Computed values

Formula & Symmetry & Case & Theory & Result \\
\hline
Ag$_{4}$CuIn$_{5}$ & #156 & - & OFR2 & density of states within about 0.2 eV of the Fermi energy 0.349 states/eV per atom \\
Ta$_{2}$TiMoSi$_{4}$ & #25 & uniaxial strain ε = -0.5% along [010] & HISS & density of states within about 0.2 eV of the Fermi energy 0.309 states/eV per atom; elastic strain energy 0.341 meV/atom; applied uniaxial stress (σ > 0 for tension) -1.094 GPa \\
Bi$_{2}$RuTiO$_{6}$ & #12 & - & WC & density of states within about 0.2 eV of the Fermi energy 0.338 states/eV per atom \\
CuCo$_{3}$Au$_{3}$In$_{3}$ & #156 & - & v2-sregTM & density of states within about 0.2 eV of the Fermi energy 0.626 states/eV per atom; degree of spin polarisation around E$_{F}$ -34.59 %; largest single-site spin moment (m$_{max}$) 1.596 μ_B \\